DFT results

formula	symmetry	system	functional	remark	average carrier speed at the Fermi level [×10⁵ m/s]
tetragonal Hg2In2Sr	I4/mmm, #139	at the r2SCAN equilibrium geometry	r²SCAN	-	9.89
mitrofanovite Pt3Te4	R-3m	r2SCAN structure	LAK	without dispersion, so weakly bound layers or chains may lie too far apart	7.39
hexagonal N6Nb5	P63/mcm, #193	at the r2SCAN equilibrium geometry	HSE06	-	3.44
orthorhombic Cu4Si4Zr3	Immm, #71	structure optimized with r2SCAN, axes chosen so that c > b > a	LAK	-	4.52
hexagonal CuScSi	P-62m, #189	at the r2SCAN equilibrium geometry	r²SCAN	-	4.25
C14 MgZn2	-	at the r2SCAN equilibrium geometry	PBEsol	-	9.05
polarite (BiPbPd2)	-	at the r2SCAN equilibrium geometry, lattice constants ordered b < a < c	LAK	-	6.40
orthorhombic PRe2	Pnma, #62	at the r2SCAN equilibrium geometry, lattice constants ordered b < a < c	LAK	-	5.20
orthorhombic Ca2Ge2Ni3	Pmma, #51	structure optimized with r2SCAN, axes chosen so that a > c > b	LAK	-	3.44
monoclinic Ca2InPt2	C2/c, #15	structure optimized with r2SCAN, axes chosen so that a > c > b	r²SCAN	-	5.24
cubic Au2Na	Fd-3m, #227	at the r2SCAN equilibrium geometry	r²SCAN	-	10.5
orthorhombic BaPdSb2	Cmcm, #63	structure optimized with r2SCAN, axes chosen so that b > c > a	HSE06	without dispersion, so weakly bound layers or chains may lie too far apart	8.05
Laves phase CsBi2	Fd-3m	r2SCAN structure	r²SCAN	without dispersion, so weakly bound layers or chains may lie too far apart	11.1
Pd2Tl	Pnma	r2SCAN structure, axes b < a < c	LAK	-	6.93
LaGeI	P-3m1	r2SCAN structure	r²SCAN with spin–orbit coupling	without dispersion, so weakly bound layers or chains may lie too far apart	5.32
tetragonal GaPPd5	P4/mmm, #123	at the r2SCAN equilibrium geometry	HSE06	the lattice has imaginary phonons at 295 K in one or more functionals	8.72
β-tungsten monoboride	-	r2SCAN-relaxed structure, c < a < b	LAK	-	8.33
tetragonal P2Rh2Sr	I4/mmm, #139	at the r2SCAN equilibrium geometry	r²SCAN	-	5.32
WP2	C2/m	r2SCAN structure, axes b < c < a	HSE06	-	4.85
cubic AlLi2Pd	F-43m, #216	at the r2SCAN equilibrium geometry	HSE06	-	10.9
hexagonal barium silicide	P6/mmm, #191	at the r2SCAN equilibrium geometry	HSE06	the lattice has imaginary phonons at 295 K in one or more functionals	7.79
C15 HfW2	Fd-3m, #227	at the r2SCAN equilibrium geometry	r²SCAN with spin–orbit coupling	-	6.73
Ca5Pt2	C2/c	r2SCAN structure, axes b < c < a	PBEsol	-	3.78
ZrCl	R-3m	r2SCAN structure	PBEsol	without dispersion, so weakly bound layers or chains may lie too far apart; the lattice has imaginary phonons at 295 K in one or more functionals	2.25
orthorhombic GeNiSc	Pnma, #62	at the r2SCAN equilibrium geometry, lattice constants ordered b < a < c	LAK	-	4.40
orthorhombic IrSnY	Pnma, #62	at the r2SCAN equilibrium geometry, lattice constants ordered b < a < c	r²SCAN with spin–orbit coupling	-	5.02
hexagonal Ga2LaRh3	P6/mmm, #191	at the r2SCAN equilibrium geometry	r²SCAN with spin–orbit coupling	-	6.54
hexagonal HgLaPd	P-62m, #189	at the r2SCAN equilibrium geometry	PBEsol	-	4.05
trigonal OTi3	P-31c, #163	at the r2SCAN equilibrium geometry	PBEsol	-	1.75
tetragonal Ag2LaSi2	I4/mmm, #139	at the r2SCAN equilibrium geometry	PBEsol	-	7.30
tetragonal BaMg4Si3	P4/mmm, #123	at the r2SCAN equilibrium geometry	LAK	its Fermi surface is small, so slight doping could change this greatly	3.51
L10 silver antimony ditelluride	-	at the r2SCAN equilibrium geometry	r²SCAN	without dispersion, so weakly bound layers or chains may lie too far apart; the lattice has imaginary phonons at 295 K in one or more functionals	8.37